crystal & symmetry & case & functional & remark & result \\
\hline
Ag$_2$Cu$_4$Al & R3m, no. 160 & (11-20) surface, film 6.8 angstroms in thickness & mBEEF & doubtful & density of states within about 0.2 eV of the Fermi energy 0.182 states/eV per atom \\
V$_3$N$_2$ & R-3c, no. 167 & (0001) surface, film 7.1 angstroms in thickness & r²SCAN & - & density of states within about 0.2 eV of the Fermi energy 0.820 states/eV per atom \\
TaIr$_2$Cu & I4/mmm, no. 139 & (100) surface, film 7.9 angstroms in thickness & r²SCAN & doubtful & density of states within about 0.2 eV of the Fermi energy 0.695 states/eV per atom \\
RhPt5 & - & (100) film, about 10 Å thick, with Pd for the outermost Pt & optB88-vdW & - & density of states within about 0.2 eV of the Fermi energy 1.858 states/eV per atom \\
Ca$_2$Ni$_2$GaC & Immm, no. 71 & (100) surface, film 8.0 angstroms in thickness & GGA-PBEsol & - & density of states within about 0.2 eV of the Fermi energy 0.712 states/eV per atom \\
WMo$_2$Ge$_6$ & Fmmm, no. 69 & (100) surface, film 9.3 angstroms in thickness & r²SCAN & - & density of states within about 0.2 eV of the Fermi energy 0.618 states/eV per atom \\
MnFe$_3$ & P4/mmm, no. 123 & - & WC & - & density of states within about 0.2 eV of the Fermi energy 1.016 states/eV per atom; average Fermi velocity 2.526 10⁵ m/s; spin polarisation near the Fermi level 41.52 %; maximum atom-resolved spin moment 2.267 μB \\
ScRuIn & P-62m, no. 189 & (10-10) surface, film 17.5 angstroms in thickness & GGA-PBEsol & - & density of states within about 0.2 eV of the Fermi energy 0.692 states/eV per atom \\
Ba$_2$Ag$_3$Se$_2$S$_2$ & I4/mmm, no. 139 & (100) surface, film 7.1 angstroms in thickness & HSE & doubtful & density of states within about 0.2 eV of the Fermi energy 0.162 states/eV per atom \\
YMnFeSi$_2$ & I-4m2, no. 119 & (100) surface, film 3.8 angstroms in thickness & mBEEF & - & density of states within about 0.2 eV of the Fermi energy 0.514 states/eV per atom; spin polarisation near the Fermi level -18.65 %; maximum atom-resolved spin moment 3.611 μB \\
ZrTiGe & I4/mmm, no. 139 & (001) surface, film 7.4 angstroms in thickness & HSE & - & density of states within about 0.2 eV of the Fermi energy 0.724 states/eV per atom \\
MgHfSn$_2$ & R-3m, no. 166 & (10-10) surface, film 5.7 angstroms in thickness & GGA-PBEsol & doubtful & density of states within about 0.2 eV of the Fermi energy 0.588 states/eV per atom \\